Formula, Space group, Theory, Result
W2MoSiGe5, No. 5, DFT (PBEsol), average nearest-neighbor distance around Si (CN = 10) 2.686 angstrom; average nearest-neighbor distance around Ge (CN = 10) 2.702 angstrom
VW2Si6 (vanadium tungsten silicide), No. 12, DFT (PBEsol), average nearest-neighbor distance around Si (CN = 10) 2.596 angstrom
Zr2Pt2SiGe3, No. 6, DFT (PBE), average nearest-neighbor distance around Si (CN = 10) 2.854 angstrom; average nearest-neighbor distance around Ge (CN = 10) 2.885 angstrom